{"compound": "TiAu4", "space_group": "Pnma", "method": "HSE06 hybrid DFT", "V/N [Å3/atom]": 16.9}